Computed values

At the PBE0-D3(BJ)/SMD//B3LYP-D4 level, the hydrolysis of a silicon nitride cage cluster (Si4(NH)6, Si(NH2)-NH at the reacting corner, H at the others) at that corner's Si–N bond in water with assistance from H3PO4 (1 M etchant, 3 more waters treated explicitly, associative channel) (remark: this method missed its lab check; ωB97M-V's Si-N barriers are far below those from measured etch rates) shows a maximum Gibbs energy rise from the reactants or any minimum to a later transition state at 25 °C of 20.2 kJ/mol and a log10 k (Eyring, per bond, k in s⁻¹, 25 °C, 1 M etchant) of 9.3.
At the ωB97M-V/SMD//B3LYP-D4 level, aqueous-phase Si–N bond scission by F⁻/NH4⁺ in the SiN_x model cluster Si(NH2)3-N(SiH3)2 (associative route in 1 M pre-associated etchant with 3 extra explicit solvent waters) (remark: this method missed its lab check; probably overstates the barrier, as another protonated group would leave first; ωB97M-V's Si-N barriers are far below those from measured etch rates) shows a maximum Gibbs energy rise from the reactants or any minimum to a later transition state at 25 °C of 69.9 kJ/mol and a base-10 logarithm of the per-bond Eyring rate in s⁻¹ at 25 °C and a pre-associated etchant concentration of 1 mol L⁻¹ of 0.6.
At the ωB97M-V/SMD//B3LYP-D4 level, the aqueous cleavage of the Si-H bond of SiH2(GeH3)-H (a cluster model of SiGe) by F⁻ (3 further explicit waters, etchant at 1 mol/L, associative path) (remark: this method missed its lab check) shows a maximum Gibbs energy rise from the reactants or any minimum to a later transition state at 25 °C of 115.9 kJ/mol, a log10 k (Eyring, per bond, k in s⁻¹, 25 °C, 1 M etchant) of -7.5 and an Eyring log(k2/M⁻¹ s⁻¹) per bond at 25 °C and infinite dilution of -7.5.
At the ωB97M-V/C-PCM//B3LYP-D4 level, Si–Si scission by aqueous HF/CH3COOH in SiH(SiH3)2-SiH3 (Si cluster model) (associative route in 1 M pre-associated etchant with 3 extra explicit solvent waters) (remark: this method missed its lab check) shows a maximum Gibbs energy rise from the reactants or any minimum to a later transition state at 25 °C of 136.3 kJ/mol and a base-10 logarithm of the per-bond Eyring rate in s⁻¹ at 25 °C and a pre-associated etchant concentration of 1 mol L⁻¹ of -11.1.
According to r2SCAN-D4/SMD//B3LYP-D4, the aqueous reaction of water with the InP model cluster In(OH)2(H2O)-PH2 that breaks the In–P bond (no further explicit waters, etchant at 1 mol/L, hydrolysis) (remark: this method missed its lab check; a lower path may exist; the metal has fewer neighbors than in many solids, so may react far more easily than its film; the metal may hold too few waters; ωB97M-V's barriers on metals are below measured ones) has a maximum Gibbs energy rise from the reactants or any minimum to a later transition state at 25 °C of 113.0 kJ/mol and a log10(k_Eyring/s⁻¹) per bond at 25 °C in pure water of -7.0.
According to PBE0-D3(BJ)/SMD//B3LYP-D4, aqueous Si–H oxidation of Si(OH)3-H with H2O2 as the oxidant (3 additional explicit waters, etchant concentration 1 mol L⁻¹, via a stepwise oxidation mechanism, not the lowest route located) (remark: this method missed its lab check) has a maximum Gibbs energy rise from the reactants or any minimum to a later transition state at 25 °C of 107.9 kJ/mol.
At the ωB97M-V/C-PCM//B3LYP-D4 level, Si–O bond cleavage in the silicon cluster model SiH2(SiH3)-OH by H3PO4 in aqueous solution (1 M etchant, 3 more waters treated explicitly, associative channel) (remark: this method missed its lab check) shows a maximum Gibbs energy rise from the reactants or any minimum to a later transition state at 25 °C of 53.4 kJ/mol and a log10 k (Eyring, per bond, k in s⁻¹, 25 °C, 1 M etchant) of 3.4.
At the LC-ωPBE-D3(BJ)/SMD//B3LYP-D4 level, Si–O scission by OH⁻(aq) in the SiF3-OGe(OH)3 cluster representing the oxide of SiGe (3 additional explicit waters, etchant concentration 1 mol/L, associative mechanism, alternative to the lowest-energy path located) (remark: this method missed its lab check) shows a maximum Gibbs energy rise from the reactants or any minimum to a later transition state at 25 °C of 84.9 kJ/mol.
At the PBE0-D3(BJ)/SMD//B3LYP-D4 level, the reaction of the OH⁻ anion with GeCl3–OGeH3 (model compound for GeO2) that cleaves the Ge–O linkage in water (1 M etchant, 3 more waters treated explicitly, associative channel) (remark: this method missed its lab check) shows a maximum Gibbs energy rise from the reactants or any minimum to a later transition state at 25 °C of 49.5 kJ/mol and a log10 k (Eyring, per bond, k in s⁻¹, 25 °C, 1 M etchant) of 4.1.
At the r2SCAN-D4/SMD//B3LYP-D4 level, Zn–O scission by OH⁻(aq) in a cluster model of In, Ga, Zn or Sn oxide such as IGZO or ITO (Zn(OH)(H2O)2–OSn(OH)3) (3 extra explicit H2O, [etchant] = 1 M, hydrolysis pathway) (remark: this method missed its lab check; the metal has fewer neighbors than in many solids, so may react far more easily than its film; the metal may hold too few waters; ωB97M-V's barriers on metals are below measured ones; forms with a further bridge, which can be much lower, were left out) shows a maximum Gibbs energy rise from the reactants or any minimum to a later transition state at 25 °C of 58.4 kJ/mol and a log10 k (Eyring, per bond, k in s⁻¹, 25 °C, 1 M etchant) of 2.6.
According to ωB97M-V/SMD//B3LYP-D4, the aqueous oxidation of the Si-Si bond of SiH2(OH)-SiH2PH2 (a cluster model of phosphorus-doped silicon) by H2O2 (stepwise oxidation mechanism, 3 additional explicit waters, etchant concentration 1 mol/L) (remark: this method missed its lab check) has a maximum Gibbs energy rise from the reactants or any minimum to a later transition state at 25 °C of 92.2 kJ/mol, a log10 k (Eyring, per bond, k in s⁻¹, 25 °C, 1 M etchant) of -3.4 and an Eyring log(k2/M⁻¹ s⁻¹) per bond at 25 °C and infinite dilution of -3.4.
At the LC-ωPBE-D3(BJ)/SMD//B3LYP-D4 level, Si-N bond scission by aqueous HF in Si(OH)3-NH2 (a model cluster for Si3N4) (1 M etchant, 3 more waters treated explicitly, associative channel) (remark: this method missed its lab check; ωB97M-V's Si-N barriers are far below those from measured etch rates) shows a maximum Gibbs energy rise from the reactants or any minimum to a later transition state at 25 °C of 23.4 kJ/mol and a log10 k (Eyring, per bond, k in s⁻¹, 25 °C, 1 M etchant) of 8.7.
According to PBE0-D3(BJ)/SMD//B3LYP-D4, Si–O bond cleavage in Si(OH)2F-OSiH3 (SiO2 cluster model) by acetic acid in aqueous solution (1 M etchant, 3 more waters treated explicitly, associative channel) (remark: this method missed its lab check) has a maximum Gibbs energy rise from the reactants or any minimum to a later transition state at 25 °C of 79.8 kJ/mol and a log10 k (Eyring, per bond, k in s⁻¹, 25 °C, 1 M etchant) of -1.2.
According to ωB97M-V/C-PCM//B3LYP-D4, the aqueous cleavage of the Zr-O bond of Zr(OH)3-OZr(OH)3 (a cluster model of ZrO2) by H2SO4 (3 further explicit waters, etchant at 1 mol/L, its parts already together, a path on which the metal first binds the new group) (remark: this method missed its lab check; the metal has fewer neighbors than in many solids, so may react far more easily than its film; the metal may hold too few waters; ωB97M-V's barriers on metals are below measured ones; forms with a further bridge, which can be much lower, were left out) has a maximum Gibbs energy rise from the reactants or any minimum to a later transition state at 25 °C of 77.3 kJ/mol and a base-10 logarithm of the per-bond Eyring rate in s⁻¹ at 25 °C and a pre-associated etchant concentration of 1 mol L⁻¹ of -0.7.
According to LC-ωPBE-D3(BJ)/SMD//B3LYP-D4, the aqueous cleavage of the Si-O bond of Si(OH)3-OAs(OH)2 (a cluster model of arsenic-doped oxide) by water (helped by H3PO4) (1 M etchant, 3 more waters treated explicitly, associative channel) (remark: this method missed its lab check) has a maximum Gibbs energy rise from the reactants or any minimum to a later transition state at 25 °C of 71.5 kJ/mol and a log10 k (Eyring, per bond, k in s⁻¹, 25 °C, 1 M etchant) of 0.3.
At the LC-ωPBE-D3(BJ)/SMD//B3LYP-D4 level, the aqueous-phase oxidation of In(OH)2(H2O)-AsH2 (a cluster representing InAs) at the In-As bond by the HO2⁻ ion (stepwise oxidation mechanism, 3 additional explicit waters, etchant concentration 1 mol/L) (remark: this method missed its lab check; the metal has fewer neighbors than in many solids, so may react far more easily than its film; the metal may hold too few waters; ωB97M-V's barriers on metals are below measured ones) shows a maximum Gibbs energy rise from the reactants or any minimum to a later transition state at 25 °C of 130.6 kJ/mol and a log10 k (Eyring, per bond, k in s⁻¹, 25 °C, 1 M etchant) of -10.1.
According to r2SCAN-D4/SMD//B3LYP-D4, the aqueous cleavage of the Si-N bond of Si(OH)3-NHSiH3 (a cluster model of silicon nitride) by water (3 further explicit waters, in pure water, an alternative to the lowest path found, associative path) (remark: this method missed its lab check; ωB97M-V's Si-N barriers are far below those from measured etch rates) has a maximum Gibbs energy rise from the reactants or any minimum to a later transition state at 25 °C of 78.7 kJ/mol.
At the r2SCAN-D4/SMD//B3LYP-D4 level, the aqueous cleavage of the Si-N bond of Si(NH2)2F-NH2 (a cluster model of silicon nitride) by OH⁻ (3 further explicit waters, etchant at 1 mol/L, associative path) (remark: this method missed its lab check; ωB97M-V's Si-N barriers are far below those from measured etch rates) shows a maximum Gibbs energy rise from the reactants or any minimum to a later transition state at 25 °C of 57.7 kJ/mol and a log10 k (Eyring, per bond, k in s⁻¹, 25 °C, 1 M etchant) of 2.7.
According to ωB97M-V/SMD//B3LYP-D4, the reaction of Ge(OH)3-H with F⁻ in water that breaks the Ge–H bond (1 M etchant, 3 more waters treated explicitly, associative channel) (remark: this method missed its lab check; ωB97M-V's barriers for Ge and SiGe are far above those from measured etch rates) has a maximum Gibbs energy rise from the reactants or any minimum to a later transition state at 25 °C of 149.1 kJ/mol, a log10 k (Eyring, per bond, k in s⁻¹, 25 °C, 1 M etchant) of -13.3 and an Eyring log(k2/M⁻¹ s⁻¹) per bond at 25 °C and infinite dilution of -13.3.
At the ωB97M-V/C-PCM//B3LYP-D4 level, the aqueous reaction of water with the SiO2 model cluster Si(OSiH3)3-OH that breaks the Si–O bond (associative reaction in pure water with 3 more waters included explicitly) (remark: this method missed its lab check) shows a maximum Gibbs energy rise from the reactants or any minimum to a later transition state at 25 °C of 87.0 kJ/mol and a log10(k_Eyring/s⁻¹) per bond at 25 °C in pure water of -2.4.
At the LC-ωPBE-D3(BJ)/SMD//B3LYP-D4 level, Si-O scission by HO2⁻(aq) (no O-O scission in the anion, SiO2 modeled as the cluster Si(OH)2F-OSiH3) (1 M etchant, 3 more waters treated explicitly, associative channel) (remark: this method missed its lab check) shows a maximum Gibbs energy rise from the reactants or any minimum to a later transition state at 25 °C of 68.6 kJ/mol and a log10 k (Eyring, per bond, k in s⁻¹, 25 °C, 1 M etchant) of 0.8.
At the LC-ωPBE-D3(BJ)/SMD//B3LYP-D4 level, the oxidation of the Si-Si bond in the silicon cluster model SiHF2-SiH3 by H2O2 in aqueous solution (stepwise oxidation mechanism, 3 additional explicit waters, etchant concentration 1 mol/L) (remark: this method missed its lab check) shows a maximum Gibbs energy rise from the reactants or any minimum to a later transition state at 25 °C of 76.2 kJ/mol and a log10 k (Eyring, per bond, k in s⁻¹, 25 °C, 1 M etchant) of -0.6.
According to ωB97M-V/C-PCM//B3LYP-D4, Ge-H scission by OH⁻ (aq., GeH(SiH3)2-H cluster for SiGe) (with 3 extra water molecules treated explicitly, 1 mol L⁻¹ etchant, direct pathway involving no adduct) (remark: this method missed its lab check; ωB97M-V's barriers for Ge and SiGe are far above those from measured etch rates) has a maximum Gibbs energy rise from the reactants or any minimum to a later transition state at 25 °C of 128.1 kJ/mol and a log10 k (Eyring, per bond, k in s⁻¹, 25 °C, 1 M etchant) of -9.6.
At the r2SCAN-D4/SMD//B3LYP-D4 level, the aqueous cleavage of the Si-O bond of Si(CH3)3-OSiH3 (a cluster model of a low-k organosilicate) by acetic acid (3 additional explicit water molecules, 1 M etchant, direct pathway without an adduct, not the lowest path found) (remark: this method missed its lab check) shows a maximum Gibbs energy rise from the reactants or any minimum to a later transition state at 25 °C of 113.9 kJ/mol.
At the ωB97M-V/SMD//B3LYP-D4 level, the aqueous-phase oxidation of Si(OH)3-SiH3 (a model cluster for silicon) by HO2⁻ at the Si-Si bond (stepwise oxidation mechanism, 2 additional explicit waters, etchant concentration 1 mol/L) (remark: this method missed its lab check) shows a maximum Gibbs energy rise from the reactants or any minimum to a later transition state at 25 °C of 29.9 kJ/mol, a log10 k (Eyring, per bond, k in s⁻¹, 25 °C, 1 M etchant) of 7.6 and an Eyring log(k2/M⁻¹ s⁻¹) per bond at 25 °C and infinite dilution of 8.9.
At the ωB97M-V/C-PCM//B3LYP-D4 level, the aqueous cleavage of the Ti-N bond of Ti(NH2)3-NHTi(NH2)3 (a cluster model of a nitrogen-rich nitride of Ti) by HF with H3O⁺ (reactants plus 3 explicit H2O, preformed etchant complex conc. 1 M, incoming group attaches to the metal first) (remark: this method missed its lab check; the vibrations don't confirm a saddle; a lower path may exist; the metal has fewer neighbors than in many solids, so may react far more easily than its film; the metal may hold too few waters; ωB97M-V's barriers on metals are below measured ones; forms with a further bridge, which can be much lower, were left out) shows a maximum Gibbs energy rise from the reactants or any minimum to a later transition state at 25 °C of 123.1 kJ/mol and a base-10 logarithm of the per-bond Eyring rate in s⁻¹ at 25 °C and a pre-associated etchant concentration of 1 mol L⁻¹ of -8.8.
At the ωB97M-V/SMD//B3LYP-D4 level, the aqueous B(OH)2-OB(OH)2 + HF reaction (B–O cleavage, B2O3 cluster model) (3 additional explicit waters, etchant concentration 1 mol/L, associative mechanism, alternative to the lowest-energy path located) (remark: this method missed its lab check) shows a maximum Gibbs energy rise from the reactants or any minimum to a later transition state at 25 °C of 56.3 kJ/mol.
At the ωB97M-V/SMD//B3LYP-D4 level, the oxidation in water of the germanium–hydrogen bond of GeH(GeH3)2-H, a cluster representing germanium, by H2O2 (one-step oxidation pathway at c_etchant = 1 M, model with 3 additional explicit H₂O) (remark: this method missed its lab check; B3LYP-D4 and ωB97M-V disagree, so the saddle may be misplaced; probably too high, as this functional overestimates saddles with a long O-O bond; ωB97M-V's barriers for Ge and SiGe are far above those from measured etch rates) shows a maximum Gibbs energy rise from the reactants or any minimum to a later transition state at 25 °C of 159.6 kJ/mol, a log10 k (Eyring, per bond, k in s⁻¹, 25 °C, 1 M etchant) of -15.2 and an Eyring log(k2/M⁻¹ s⁻¹) per bond at 25 °C and infinite dilution of -15.2.
According to LC-ωPBE-D3(BJ)/SMD//B3LYP-D4, aqueous Si–H oxidation of Si(OH)2F-H with H2O2 as the oxidant (stepwise oxidation mechanism, 3 additional explicit waters, etchant concentration 1 mol/L) (remark: this method missed its lab check) has a maximum Gibbs energy rise from the reactants or any minimum to a later transition state at 25 °C of 120.6 kJ/mol and a log10 k (Eyring, per bond, k in s⁻¹, 25 °C, 1 M etchant) of -8.3.
At the ωB97M-V/C-PCM//B3LYP-D4 level, the reaction of the H2F3⁻ anion with GeH2(SiH3)–SiH3 (model compound for SiGe) that cleaves the Ge–Si linkage in water (with 3 extra water molecules treated explicitly, 1 mol L⁻¹ etchant, direct pathway involving no adduct) (remark: this method missed its lab check; ωB97M-V's barriers for Ge and SiGe are far above those from measured etch rates) shows a maximum Gibbs energy rise from the reactants or any minimum to a later transition state at 25 °C of 179.9 kJ/mol and a log10 k (Eyring, per bond, k in s⁻¹, 25 °C, 1 M etchant) of -18.7.
At the DLPNO-CCSD(T)/CBS//B3LYP-D4 plus ωB97M-V/SMD solvation level, Si-N bond scission by aqueous H3PO4 in Si(NH2)2F-NHSiH3 (a model cluster for Si3N4) (no further explicit waters, etchant at 1 mol/L, associative path) (remark: this method missed its lab check; probably overstates the barrier, as another protonated group would leave first; ωB97M-V's Si-N barriers are far below those from measured etch rates) shows an overall free-energy barrier ΔG‡ (25 °C, largest climb from the reactants or any earlier minimum, even an off-pathway one) of 56.5 kJ/mol and a log10 k (Eyring, per bond, k in s⁻¹, 25 °C, 1 M etchant) of 2.9.
At the LC-ωPBE-D3(BJ)/SMD//B3LYP-D4 level, the aqueous cleavage of the Ge-O bond of Ge(OH)3-OSiH3 (a cluster model of SiGe's oxide) by water (3 further explicit waters, in pure water, an alternative to the lowest path found, associative path) (remark: this method missed its lab check) shows a maximum Gibbs energy rise from the reactants or any minimum to a later transition state at 25 °C of 54.7 kJ/mol.